In5TiZr4 (P4/mmm), (110) facet, 6.5 Å thick film / PBEsol / density of states within about 0.2 eV of the Fermi energy 1.193 states/eV per atom
AgAsSnTe3 (P2_1/m), Ga(Sn), 1 out of 4 / r²SCAN / unit-cell parameter a 8.761 Å / unit-cell parameter b 4.107 Å / c lattice constant 9.937 Å / average bond length at the dopant site (10 nearest neighbors) 3.402 Å / relative change in volume per atom -1.218 %
N2TiZr (I4_1/amd), (001) facet, 10.9 Å thick film / PBEsol / theoretical bandgap 0.00 eV
breyite (CaSiO3) (P-1), Na substituting for Ca (site 3 of 3), 1 in 6 / BLYP / total magnetization of the cell 1 Bohr magnetons / maximum site-projected spin moment 0.420 Bohr magnetons